We ran r²SCAN+DMFT at 600 K on Mn4N3 (I4/mmm) and found that its proportion of the DMFT states at the poorer bandgap edge belonging to one kind of magnetic ion is 0.00 % and its mean long-time local moment on manganese in dynamical mean-field theory is 3.23 Bohr magnetons. When TlZnF3 (Pm-3m) is calculated with DFT-r2SCAN, the compression modulus is 87 GPa. We ran HSEsol on monoclinic gallium(III) sulfide (Cc) and found that its formation energy from the elements is -0.80 eV/atom. In the lab, it shows a formation enthalpy of -1.07 eV/atom (298 K). When ZrTi3As2 (I4mm) is calculated with DFT-r2SCAN, the net magnetization is 0.00 μB per atom. When Ag3Hf2F14 (C2/m) is calculated with r²SCAN+DMFT at 600 K, the proportion of the DMFT states at the poorer bandgap edge belonging to one kind of magnetic ion is 69 %. We ran DFT-r2SCAN on Fe8N (I4/mmm) and found that its compression modulus is 191 GPa. We ran DFT-r2SCAN on TaFeP (Pnma) and found that its formation energy from the elements is -0.73 eV/atom. When LiCu3Si (R3m) is calculated with DFT-r2SCAN, the V/N is 11.6 Å^3/atom. We ran the RPA on the spins' coupling (on r²SCAN+U's orbitals) on ZnMnF5 (C2/c) and found that its energy of antiparallel relative to parallel spins in the random phase approximation is -9 meV per magnetic atom and its RPA superexchange coupling across one anion is -4.5 meV. When the (111) surface of Ho2PdO4 (Cmce) is calculated with r²SCAN+rVV10, the surface energy γ is 1.68 J/m2. We ran DFT-r2SCAN on the (101) surface plane of BaSr2Ti2O7 (I4/mmm) and found that its surface energy γ is 1.05 J/m2. When Hg-1212 (P4/mmm) is calculated with r²SCAN+DMFT at 600 K with a fixed double counting, the minimum of the magnetic-ion character at the VBM and at the CBM (DMFT, 0 if gapless or if the gap is set by a wide band) is 0.00 %. We ran DFT-r2SCAN on the (111) surface of Al8Sb7P (F-43m) (remark: may be polar) and found that its surface energy γ is 0.80 J/m2. When calcium magnesium orthosilicate olivine is calculated with DFT-r2SCAN, the density is 3.06 g/cm3, the energy relative to competing phases is -14 meV atom⁻¹ and the cohesive energy of the solid is 6.05 eV/atom. In the lab, CaMgSiO4 (Pnma) shows a density of 3.046 g/cm³ (monticellite, 298 K). We ran DFT-r2SCAN on the (11-20) surface of CaNi5 (P6/mmm) and found that its surface energy γ is 1.81 J/m2. We ran DFT-r2SCAN on the (11-20) surface plane of Nb2FeAl3 (P6_3/mmc) and found that its E_vac − E_F is 4.29 eV. When Be2TeSe (P-4m2) is calculated with DFT-HSE06, the calculated band gap is 2.62 eV. When the (100) surface of SrAlSiN3 (Cc) is calculated with DFT-r2SCAN (remark: may be polar), the surface energy γ is 1.88 J/m2. We ran DFT-r2SCAN on RbSrCl3 (R-3) and found that its formation energy from the elements is -2.59 eV/atom. We ran DFT-HSE06 on Hg2Mo2O7 (P-1) and found that its calculated band gap is 3.03 eV. When MoRhP (Pnma) (compare: mixture) is calculated with DFT (LDA), the V_LDA is 13.11 Å^3/atom and the E_form calculated within the LDA is -0.706 eV/atom. When Ca2AsF (Pmmn) is calculated with DFT-r2SCAN, the density is 3.25 g/cm3, the energy relative to competing phases is 34 meV atom⁻¹ and the cohesive energy of the solid is 4.40 eV/atom. When the (103) surface plane of LiLaNi (Pnma) (NM calculation) is calculated with DFT-r2SCAN, the E_vac − E_F is 2.82 eV. We ran DFT-r2SCAN on Fe5Ir3 (Cmmm) and found that its shear modulus is 114 GPa and its Young's modulus E is 295 GPa.